Computed values

Q: What does r2SCAN meta-GGA give for In$_2$C$_3$N$_6$ [R$\bar{3}$c, No. 167]?
A: The highest Γ-point phonon frequency of the simulation cell is 2260 cm^-1.

Q: What does r2SCAN meta-GGA give for Ca$_2$RuH$_6$ [Fm$\bar{3}$m, No. 225]?
A: The highest Γ-point phonon frequency of the simulation cell is 1858 cm^-1.

Task: estimate the PET-OMat-S (machine-learned potential) result for inverse perovskite Sc$_3$AlN.
Answer: highest Γ-point phonon frequency of the simulation cell 496.2 cm^-1

Q: What does DFT-LDA give for Nb$_3$Pd [Pm$\bar{3}$n, No. 223]?
A: The highest Γ-point phonon frequency of the simulation cell is 237.1 cm^-1, the Voigt-Reuss-Hill Poisson ratio ν$_{VRH}$ is 0.342, the aggregate compressional wave velocity V$_P$ is 5.682 km/s, the transverse wave speed c$_T$ in a polycrystalline solid is 2.782 km/s and the Debye temperature from elastic wave velocities is 365.8 K.

Task: estimate the r2SCAN meta-GGA result for Li$_3$SbSeS$_3$ [Cm, No. 8].
Answer: highest Γ-point phonon frequency of the simulation cell 382.2 cm^-1 and enthalpy of mixing ΔH$_{mix}$ from the I$\bar{4}$2m end members Li$_3$SbS$_4$ and Li$_3$SbSe$_4$ 1.733 meV atom⁻¹

Q: What does SevenNet-l3i5 (machine-learned potential) give for AlSe [Immm, No. 71]?
A: The highest Γ-point phonon frequency of the simulation cell is 285.8 cm^-1.

Q: What does PET-OMat-S (machine-learned potential) give for L12 CrPd$_3$ (-0.5% uniaxial strain along [001])?
A: The highest Γ-point phonon frequency of the simulation cell is 245.8 cm^-1, the energy relative to the unstrained structure is 0.148 meV atom⁻¹ and the applied uniaxial stress (σ > 0 for tension) is -0.601 GPa.

Q: What does r2SCAN meta-GGA give for Cs$_2$Rb$_3$AgO$_2$Te [Pmm2, No. 25]?
A: The highest Γ-point phonon frequency of the simulation cell is 523.3 cm^-1 and the enthalpy of mixing ΔH$_{mix}$ from the P4/mmm end members Cs$_5$AgO$_2$Te and Rb$_5$AgO$_2$Te is 4.859 meV atom⁻¹.

Q: What does HSE06+D3(BJ) give for Mg2TeS [Cm]?
A: The highest Γ-point phonon frequency of the simulation cell is 363.4 cm^-1.

Q: What does r2SCAN meta-GGA give for BaSr$_3$Mg$_2$As$_4$ [Cm, No. 8]?
A: The highest Γ-point phonon frequency of the simulation cell is 275.0 cm^-1.

Q: What does PET-MAD-S 1.6 (machine-learned potential) give for ScZrSi$_2$As$_2$ [P4mm, No. 99]?
A: The highest Γ-point phonon frequency of the simulation cell is 303.9 cm^-1.

Task: estimate the HSE06 hybrid DFT result for AlGa3TiO8 [Cm].
Answer: highest Γ-point phonon frequency of the simulation cell 828.1 cm^-1 and enthalpy of mixing ΔH$_{mix}$ from the C2/m end members Ga$_4$TiO$_8$ and Al$_4$TiO$_8$ 0.565 meV atom⁻¹

Q: What does PBEsol+D3(BJ) give for AlInO$_2$Cl$_2$ [Pmm2, No. 25]?
A: The highest Γ-point phonon frequency of the simulation cell is 719.9 cm^-1.

Q: What does PET-MAD-S 1.6 (machine-learned potential) give for K$_3$Br$_2$ClF$_6$ [C2/m, No. 12]?
A: The highest Γ-point phonon frequency of the simulation cell is 477.1 cm^-1 and the enthalpy of mixing ΔH$_{mix}$ from the C2/m end members KClF$_2$ and KBrF$_2$ is 1.751 meV atom⁻¹.

Q: What does HSE06 hybrid DFT give for Ra$_2$Be$_4$As$_3$P [Amm2, No. 38]?
A: The highest Γ-point phonon frequency of the simulation cell is 539.2 cm^-1 and the enthalpy of mixing ΔH$_{mix}$ from the I4/mmm end members RaBe$_2$P$_2$ and RaBe$_2$As$_2$ is 2.019 meV atom⁻¹.

Q: What does DFT (PBEsol) give for MgZn2Sn3O6 [Fmm2]?
A: The highest Γ-point phonon frequency of the simulation cell is 603.4 cm^-1 and the enthalpy of mixing ΔH$_{mix}$ from the I4mm end members MgSnO$_2$ and ZnSnO$_2$ is 6.930 meV atom⁻¹.